First-principles data

Formula	Symmetry	System	Theory	Remark	Result	measured
NaGaS₂	P3̄m1, No. 164	fixed NaInS₂ cell	HSE06	-	calculated minimum direct energy gap 2.592 eV	-
BaCa₂P₂	P3̄m1, No. 164	-1.5% uniaxial deformation along [112̄0]	LDA	-	energy relative to the unstrained structure 1.180 meV/atom; uniaxial tensile stress (negative in compression) -0.821 GPa	-
NiO₂F	C222₁, No. 20	-	r²SCAN	-	formation energy -0.85 eV/atom	-
TlSbF₄	C2, No. 5	(001) biaxial strain, ε = -1%	HSE06+BSE	-	EB of the lowest-lying direct exciton 1.258 eV; photon energy of the first optically allowed exciton resonance 4.191 eV; RI at 589 nm (incl. excitons) 1.889	-
Na₂CuAs	Cmcm, No. 63	-	PBEsol	-	average volume per atom 20.5 Å³ per atom	-
BaSr₃Pd	Pm3̄m, No. 221	-	AM05	-	average volume per atom 42.0 Å³ per atom	-
Rh3Pt	I4/mmm	-	HSE06	-	average volume per atom 13.9 Å³ per atom	-
K₂TiH₅	P4/mmm, No. 123	-	PBEsol	-	DOS near EF (about ±0.4 eV) 0.492 states/eV per atom	-
CsAuCdSe₂	Cmme, No. 67	-	r²SCAN	-	a 6.778 angstrom; lattice constant b 14.41 angstrom; cell parameter along the c axis 6.439 angstrom; density ρ 6.339 g/cm^3; mean nearest-neighbour distance 2.747 angstrom; smallest first-neighbour distance of cadmium 2.705 angstrom	-
Ca₂SbBr	R3̄m, No. 166	-	PBEsol	without LO-TO splitting	maximum zone-center phonon frequency (no LO-TO splitting) 206 cm-1	-
LaGeN2F	Cmcm	-2.4% uniaxial strain along [100], other dimensions held	r²SCAN	-	lowest ω_opt(Γ) (< 0 if imaginary) 54.72 cm-1	-
CsMgAgTe₂	I4̄m2, No. 119	-	LDA	-	harmonic average of the effective mass of holes over crystal directions 0.408 mₑ	-
MgGa2HfO6	R3	+1.2% uniaxial strain along [11-20]	r²SCAN	-	average lateral strain -0.378 %	-
KBaBi	F-43m	-	r2SCAN-L	doubtful	harmonic average of the effective mass of holes over crystal directions 1.164 mₑ	-
bcc elemental lead	-	-	PBEsol	-	density ρ 11.55 g/cm^3; mean nearest-neighbour distance 3.382 angstrom; a 3.905 angstrom; minimum distance from Pb to any other atom 3.382 angstrom	Pb (Fm-3m): density 11400 kg/m³ (annealed)
Nb₄Mo₃Pt	Pmmm, No. 47	-	PBEsol	-	lowest ω_opt(Γ) (< 0 if imaginary) 92.14 cm-1	-
B2 TiCo	Pm-3m	+3% biaxial strain in the (110) plane	HSE06	doubtful	calculated electronic band gap 0.00 eV	unstrained TiCo (Pm-3m): band gap 0 eV (a metal, no gap)
Pb₂SnMgSe₄	Pm, No. 6	-	PBEsol	-	formation energy -0.54 eV/atom	-
YScAs2O8	I-4m2	-	HISS	-	electron effective mass m* 0.57 mₑ	-
In2AlGaSe4	C2	-	r²SCAN	-	lowest ω_opt(Γ) (< 0 if imaginary) 10.27 cm-1; average ε∞ 7.418; direction-averaged n(0) 2.724	-
Li₃SbSe₄	I4̄2m, No. 121	fixed Li₃SbS₄ cell	HSE06	-	calculated electronic band gap 2.36 eV	-
inverse spinel dicadmium stannate	Imma, No. 74	-	HSE06	-	calculated electronic band gap 1.86 eV	-
HfTi₃Sn₂C₆	P3m1, No. 156	-	vdW-DF	doubtful: it includes the strain energy of another functional's geometry	formation energy 0.05 eV/atom	-
TaRh₂	Cmcm, No. 63	-	AM05	-	DOS near EF (about ±0.2 eV) 0.665 states/eV per atom	-
MgHf₂Zn	P4mm, No. 99	-	r²SCAN	doubtful	electron-phonon resistivity at 300 K 35.0 uOhm cm	-
WCu₄Al	Cmmm, No. 65	-	HISS+SOC	-	DOS near EF (about ±0.2 eV) 0.340 states/eV per atom	-
HgSnSbBi	R3m, No. 160	-	PBEsol	without LO-TO splitting	maximum zone-center phonon frequency (no LO-TO splitting) 155 cm-1	-
CaSnWO₆	P312, No. 149	-	MACE-MPA-0 (machine-learned potential)	-	shear modulus (VRH average) 47.83 GPa; E_VRH 123.8 GPa; c11 225.4 GPa; c12 107.8 GPa; c13 54.75 GPa; c33 107.2 GPa	-
MoSe2	Pnnm	-	MS0	-	DOS near EF (about ±0.2 eV) 0.344 states/eV per atom	-
Ti2BN	Cmcm	-	r²SCAN	-	lowest ω_opt(Γ) (< 0 if imaginary) 181.2 cm-1	-
Sn₂ClF₅	I4mm, No. 107	fixed Pb₂ClF₅ cell	r²SCAN	without LO-TO splitting	maximum zone-center phonon frequency (no LO-TO splitting) 531 cm-1	-
Al₄NPSb₂	Pm, No. 6	fixed Al₄NPAs₂ cell	r²SCAN	-	mean nearest-neighbour distance 2.139 angstrom; mean distance between the antimony site and the 4 closest atoms 2.546 angstrom	-